thermal ALD of TiSi2 on Si-terminated C54-TiSi2(111) from Ti(CH3)Cl3, then SiHCl3, then H2, doses: 10 Pa for 2 s then 100 Pa for 10 s then 100 Pa for 10 s, with 5 s purges
functional: a mean-field microkinetic model on rev-vdW-DF2 (worse than guessing on published processes)
remark: this model missed its lab check; the model has no sink for the precursor's carbon, so any that stays limits growth; saturation is unsure, as dense layers rebuild the surface; etching, with solid C favoured; that may be false, as this functional puts deposition too far uphill; the amount may depend on the film's assumed reach
net Si GPC at 300 °C: -10 atoms/nm²
net Ti GPC at 300 °C: -5.0 atoms/nm²
net Si GPC at 400 °C: -10 atoms/nm²
net Ti GPC at 400 °C: -5.0 atoms/nm²